First-principles data

- α-cristobalite SiO2(101) slab with 4.9 single Si–OH groups per square nanometer of surface, reaction O-H* + Si2Cl6 → O-SiCl3* + SiHCl3 (first ligand exchange; SiCl3 = trichlorosilyl), cell area 1.63 nm²: r²SCAN+rVV10 zero-point correction to the activation barrier (from the adsorbed state) -0.08 eV, zero-point correction to the transition-state energy (relative to the separated reactants) -0.06 eV, zero-point correction to the adsorption energy before reaction 0.02 eV, zero-point correction to the reaction energy (from the separated reactants to the separated products) -0.04 eV
- (100) surface of Si0.5Ge0.5 in the 2×1 reconstruction with one H at each end of every dimer, etch step (*Si)GeH3 + *Si-H → *Si + *Si + GeH4(g) (GeH4 leaving, with a neighbour's H; once the site has reacted with 2 H2), four-coordinate Ge site, Ge-H = 1.53/1.53/1.54 Å and Ge-Si = 2.39 Å in the initial state, 2.39 Å bond dissociates, 1.22 nm² periodic cell: r²SCAN+rVV10 (remark: one random arrangement of the alloy) zero-point correction to the activation barrier -0.12 eV
- Si(111) with a full layer of H, one on each top Si atom, etch step (*Si)3SiF + HF(g) + NH3(g) → (*Si)2SiF2 + *SiH + NH3(g) (HF breaking the Si-Si back bond, with NH3 as the proton's relay), 1.15 nm² supercell: r²SCAN+rVV10 (remark: the saddle covers only a later part of the step) zero-point correction to the activation barrier (from the adsorbed state) -0.09 eV, zero-point correction to the transition-state energy (relative to the separated reactants) 0.07 eV
- hydroxylated wurtzite ZnO(0001), with 5.6 bridging OH per nm², reaction O-H* + ZrCp(NMe2)3 → O-Zr(C5H5)(NMe2)2* + HNMe2 (first ligand exchange), 1.08 nm² cell: r²SCAN+rVV10 (remark: other bonds change too; the polar slab has an unscreened field) zero-point correction to the activation barrier (from the adsorbed state) -0.11 eV, zero-point correction to the transition-state energy (relative to the separated reactants) -0.06 eV, zero-point correction to the reaction energy (from the separated reactants to the separated products) 0.04 eV